DFT results

Crystal  Symmetry  Method  Shortest Ag–F distance [angstrom]  Shortest Sr–F distance [angstrom]
strontium silver fluoride Sr2Ag2F7  C2/m  r2SCAN  2.09  2.37